According to r2SCAN on HSE06 geometries, Hg on Si's site in zinc-blende SiGe (F-43m) (an ordered alloy, charge -1, spin 1/2, about Cs symmetry, nucleus: Ge with 3 Si at 2.36 to 2.39 Å and 1 Hg at 2.51 Å, 4.1 Å from the atom with the most spin, mean of 2 alike) (remark: sensitive to the k-mesh) has a Voronoi spin population of the atom of 0.036 electrons. At the DD-PBE0 on HSE06 geometries level, Si on In's site next to a vacancy of In in zinc-blende InP (F-43m) (charge -1, spin 1/2, about C1 symmetry, nucleus: P with 4 In at 2.56 to 2.60 Å, 4.05 Å from the atom with the most spin) shows a Voronoi spin population of the atom of 0.043 electrons. According to DD-PBE0 on HSE06 geometries, In on Hf's site next to Y on Hf's site in monoclinic HfO2 (P21/c) (charge -1, spin 1/2, about C1 symmetry, nucleus: Hf with 7 O at 2.06 to 2.16 Å, 2.1 Å from the atom with the most spin) (remark: this charge is never the stable one) has a Voronoi spin population of the atom of -0.017 electrons. According to r2SCAN on HSE06 geometries, a defect pair of a La vacancy and N on the O site in A-La₂O₃ (charge -3, spin 1/2, on the O site with 6 La at a mean 2.73 Å, about C1 symmetry, nucleus: O with 3 La at 2.28 to 2.31 Å, 3.44 Å from the atom with the most spin, mean of 2 alike) has a Voronoi spin population of the atom of 0.012 electrons. At the DD-PBE0 on HSE06 geometries level, Hf on the Ga site in GaAs (charge 0, spin 1/2, about D2 symmetry, nucleus: Ga with 4 As at 2.44 to 2.46 Å, 4.06 Å from the atom with the most spin, mean of 4 alike) shows a Voronoi spin population of the atom of 0.003 electrons. At the r2SCAN on HSE06 geometries level, Bi on Si's site next to interstitial Si in diamond cubic Si (Fd-3m) (charge 0, spin 1/2, about Cs symmetry, nucleus: Si with 4 Si at 2.35 to 2.43 Å, 3.24 Å from the atom with the most spin, mean of 2 alike) shows a Voronoi spin population of the atom of 0.028 electrons. At the r2SCAN on HSE06 geometries level, N on O's site next to a vacancy of Y in cubic Y2O3 (Ia-3) (charge -3, spin 1/2, on the Y site with 6 O at a mean 2.28 Å, about C1 symmetry, nucleus: Y with 1 N at 2.22 Å and 5 O at 2.27 to 2.36 Å, 2.22 Å from the atom with the most spin) shows a Voronoi spin population of the atom of 0.005 electrons. According to r2SCAN on HSE06 geometries, substitutional Re in C (Fd3̄m, no. 227) (charge 0, spin 1/2, about D2d symmetry, nucleus: Re with 12 C at 1.85 to 2.60 Å, part of the defect and with the most spin) has a Voronoi spin population of the atom of 0.704 electrons.